We ran r²SCAN+rVV10 on ordered W0.25Mo0.75S0.25Te1.75 [P3m1, No. 156] and found that its calculated HOMO-LUMO gap is 0.000 eV.

When Ga substituting for Sn (site 5 of 7) in Sn7Ge3Si2 [P3m1] (4.76% Ga) is calculated with DFT (PBEsol), the calculated HOMO-LUMO gap is 0.000 eV.

When a neutral Ar interstitial in Cu2ZnGeTe4 [I-4] (under +0.8% of biaxial strain in the (001) plane, 40-atom cell) is calculated with r2SCAN meta-GGA, the calculated HOMO-LUMO gap is 0.130 eV.

When In3NP2 [P3m1] is calculated with rev-vdW-DF2, the calculated HOMO-LUMO gap is 0.000 eV.